Computed values

Compound, Case, Theory, Remark, Reaction energy of the ligand's uptake [eV]
F-covered amorphous Al2O3 (7.2 F atoms/nm²), "reaction AlI* + F* + HI(g) → AlI2* + HF(g) at a top Al atom (originally bonded to 2 O and 2 F), 1.11 nm² supercell", RPBE//r2SCAN+rVV10, "not checked against measurements; a state may be metastable; one patch of a glass that a learned potential made; the surface is metastable, as it has a lower form", 0.47
NiF2(110), "reaction Ni(acac)* + F* + Sn(acac)2(g) → Ni(acac)2* + SnF(acac)(g) at a top Ni atom (originally bonded to 5 F), 1.20 nm² cell", rev-vdW-DF2//r2SCAN+rVV10, not checked against measurements; crowded by its periodic images, 0.12
amorphous SiO2 with 4.1 F per nm², "reaction Si* + F* + Hhfac(g) → Si(hfac)* + HF(g) at a top Si atom (originally bonded to 3 O and 1 F), 1.45 nm² cell", rev-vdW-DF2//r2SCAN+rVV10, not checked against measurements; one patch of a glass that a learned potential made, 0.82
YF3(010), "reaction Y(OCH3)2* + F* + Si(CH3)3(OCH3)(g) → Y(OCH3)3* + SiF(CH3)3(g) at a top Y atom (originally bonded to 8 F), 1.66 nm² supercell", RPBE//r2SCAN+rVV10, not checked against measurements; a state may be metastable, 0.80